Computed values

monoclinic HfO2 (P21/c), Ba on Hf's site, charge -1, spin 1/2, about C1 symmetry, nucleus: Hf with 7 O at 1.98 to 2.33 Å, 2.28 Å from the atom with the most spin by PBEsol on HSE06 geometries (remark: this charge is never the stable one; the isotropic part lacks core polarization) -> isotropic ¹⁷⁷Hf hyperfine coupling a -15.2 MHz, axial ¹⁷⁷Hf hyperfine coupling b (A∥ = a + 2b) -0.41 MHz